First-principles data

Mg5PdSn [P4/mmm, no. 123] by PBEsol => density of states within about 0.2 eV of the Fermi level 0.278 states/eV per atom, shear modulus (Hill average) 32.26 GPa, Young's modulus (Hill average) 80.69 GPa, elastic constant C11 104.2 GPa, elastic constant C12 16.79 GPa, elastic constant C13 40.75 GPa
Nb5Ag [Cmmm, no. 65] by PBEsol => lowest optical phonon at the zone centre (negative if imaginary) 97.74 cm⁻¹
TaZrCrMo3 [R3m], on the lattice of HfZrCrMo3 by r2SCAN => lowest optical phonon at the zone centre (negative if imaginary) 123.0 cm⁻¹
Ga4Te3Se [P3m1] by rVV10 => volume 30 Å³ per atom